{"formula": "Fm-3m NaCl(100) on Pnma Sb2S3(100)", "xc": "r²SCAN+rVV10 with HSE06 band edges", "barrier height for holes going from NaCl to Sb₂S₃ [eV]": -1.92, "barrier height for electrons going from Sb₂S₃ to NaCl [eV]": 2.98}
{"formula": "junction between AlGaN (Al fraction 0.1875) and AlGaN (Al fraction 0.75) on In₀.₀₆₂₅Ga₀.₉₃₇₅N(0001)", "xc": "HSE06 with spin–orbit coupling", "barrier height for electrons going from Al₀.₁₈₇₅Ga₀.₈₁₂₅N to Al₀.₇₅Ga₀.₂₅N [eV]": 0.686, "calculated band gap of Al₀.₁₈₇₅Ga₀.₈₁₂₅N [eV]": 3.46, "calculated band gap of Al₀.₇₅Ga₀.₂₅N [eV]": 4.41}
{"formula": "tetragonal BiNi₂Sc₅", "sg": "P4/mmm, tetragonal", "xc": "r²SCAN+rVV10", "total magnetic moment per atom [μ_B/atom]": 0.32}
{"formula": "fcc Cu(110)/orthorhombic LaYO₃(001)", "xc": "r²SCAN+rVV10", "shortest interfacial contact distance [Å]": 2.02}
{"formula": "tetragonal LiGaS₂ (lithium thiogallate)", "sg": "I-42d, tetragonal", "xc": "r²SCAN", "total magnetic moment per atom [μ_B/atom]": 0.00}
{"formula": "trigonal CuNaSi₃S₇", "sg": "P3₁, trigonal", "xc": "r²SCAN", "misfit strain for the best simple symmetry-preserving match to GaAs(111) [%]": 2.0}
{"formula": "TiAl(101) on a baddeleyite-type ZrO₂(001) substrate", "xc": "r²SCAN+rVV10", "interfacial spacing d [Å]": 1.36}
{"formula": "tetragonal TaGaZn₂N₄", "sg": "I-42m, tetragonal", "xc": "r²SCAN", "G-modulus [GPa]": 73, "modulus of elasticity [GPa]": 193}
{"formula": "Fm-3m RbF(100) on F-43m ZnTe(100)", "xc": "r²SCAN+rVV10 with HSE06 band edges", "barrier height for holes going from RbF to ZnTe [eV]": -5.07, "barrier height for electrons going from ZnTe to RbF [eV]": 0.636}
{"formula": "Fe2CoB2", "sg": "P4/mbm", "xc": "r²SCAN", "total magnetic moment per atom [μ_B/atom]": 1.25}
{"formula": "cubic AlAs(110)/chalcopyrite AgAlTe₂(101)", "xc": "r²SCAN+rVV10", "interface separation energy [J/m2]": 0.613, "shortest interfacial contact distance [Å]": 2.46, "interfacial dipole shift [eV]": 0.0533}
{"formula": "YPaC3", "sg": "P4/mmm", "xc": "r²SCAN", "K_0 [GPa]": 146}
{"formula": "P4/nmm LaOCl(001) on I4mm Pb2ZrTiO6(110) [perovskite (100)]", "xc": "r²SCAN+rVV10", "interface separation energy [J/m2]": 0.621, "shortest interfacial contact distance [Å]": 2.72, "interfacial dipole shift [eV]": -0.490}
{"formula": "trigonal CuBaSi₂BS₇", "sg": "P3₁, trigonal", "xc": "r²SCAN", "total magnetic moment per atom [μ_B/atom]": 0.00}
{"formula": "hexagonal NiTaB", "sg": "P-62m, hexagonal", "xc": "r²SCAN", "K_0 [GPa]": 287}
{"formula": "cubic ZnSe(110)/PbFCl-type LaSF(001), coincidence cell 2", "xc": "r²SCAN+rVV10", "interface separation energy [J/m2]": 0.233, "shortest interfacial contact distance [Å]": 2.52, "interfacial dipole shift [eV]": 0.349}